Sc3SbTe2 [C2/c] by r2SCAN => formation enthalpy -1.26 eV per atom
Ti-V-Mo-Mn compound Ti3V3MoMn [R-3] by HSE06 => formation enthalpy 0.27 eV per atom
MgLa3O [Pm-3m] by HSE06 (remark: doubtful: it includes the strain energy of another functional's geometry) => formation enthalpy -1.27 eV per atom
Nb3Cr3Ge2 [R32] by PET-OMat-S (machine-learned potential) => formation enthalpy -0.11 eV per atom
Pb3SnCd2Te6 (lead tin cadmium telluride) [P3m1] by HSE06 (remark: doubtful: it includes the strain energy of another functional's geometry) => formation enthalpy -0.40 eV per atom
Pb4SeSTe2 [I-4] by r2SCAN => formation enthalpy -0.35 eV per atom
ThTeF2 [Pmmn] by HSE06 (remark: doubtful: it includes the strain energy of another functional's geometry) => formation enthalpy -3.19 eV per atom
Co-Cu-Al compound CoCu3Al2 [P4mm] by MACE-MPA-0 (machine-learned potential) => formation enthalpy -0.22 eV per atom
MgHf3N4 [Pm-3m] by vdW-DF-cx => formation enthalpy -2.05 eV per atom
Nb-Ni-Pt compound NbNiPt [Pma2] by r2SCAN => formation enthalpy -0.33 eV per atom
Ti5SSe5Te4 [P3m1] by r²SCAN+D3(BJ) => formation enthalpy -1.13 eV per atom
Ti4CrN5 (titanium chromium nitride) [I4/mmm] by SCAN+rVV10 (remark: doubtful: it includes the strain energy of another functional's geometry) => formation enthalpy -1.82 eV per atom
Sb3S4 [R-3m] by vdW-DF3-opt2 => formation enthalpy -0.26 eV per atom
IrLaSbO6 [P-31m] by optB88-vdW (remark: doubtful: it includes the strain energy of another functional's geometry) => formation enthalpy -1.97 eV per atom
CI3F [Pnma] by r²SCAN+D3(BJ)+SOC => formation enthalpy -0.27 eV per atom
Cd7HgSeTe7 [R3m] by SevenNet-0 (machine-learned potential) => formation enthalpy -0.46 eV per atom
Ta-Nb compound Ta10Nb3 [P-1] by PET-MAD-S 1.6 (machine-learned potential) => formation enthalpy 0.00 eV per atom
CaTi2O5 (calcium titanium oxide) [P-1] by SevenNet-0 (machine-learned potential) => formation enthalpy -3.13 eV per atom
Cd5MgS3Te3 [P3m1] by MACE-MPA-0 (machine-learned potential) => formation enthalpy -0.61 eV per atom
NbMo2CrN4 [P3m1], P3m1 order with 4% unlike pairs by LDA (remark: doubtful: it includes the strain energy of another functional's geometry) => formation enthalpy -0.97 eV per atom
LaAg2Cd2 [I4/mmm] by r2SCAN => formation enthalpy -0.20 eV per atom
1T-TaSe2 [P-3m1] by PET-OMAD-S (machine-learned potential) (remark: doubtful: it includes the strain energy of another functional's geometry) => formation enthalpy -0.81 eV per atom
Sc-Ag-Cd compound ScAgCd2 [Fm-3m] by PBEsol => formation enthalpy -0.24 eV per atom
Hf-Mo compound Hf4Mo [Fmmm] by mBEEF (remark: doubtful: it includes the strain energy of another functional's geometry) => formation enthalpy 0.11 eV per atom
TiMnInC (titanium manganese indium carbide) [P6_3mc] by r2SCAN => formation enthalpy -0.43 eV per atom
CoNi2Ge (cobalt nickel germanide) [P4/mmm] by RPA@PBEsol (remark: doubtful: it includes the strain energy of another functional's geometry) => formation enthalpy -0.18 eV per atom
Al4In3P4As3 [R3m] by PBEsol => formation enthalpy -0.34 eV per atom
Cr-Rh-Ga compound CrRhGa [P3m1] by LDA (remark: doubtful: it includes the strain energy of another functional's geometry) => formation enthalpy -0.15 eV per atom
Ag3SeO3F3 [R3] by r2SCAN => formation enthalpy -0.84 eV per atom
V4Zr4SiGe3 [Pm] by r²SCAN+SOC => formation enthalpy -0.73 eV per atom
Cr2Cu2Sr2TeS5 [Pm] by PET-OMat-S (machine-learned potential) => formation enthalpy -0.94 eV per atom
Cu-Au-In compound Cu4AuIn [C2/m] by LAK (remark: doubtful: it includes the strain energy of another functional's geometry) => formation enthalpy 0.01 eV per atom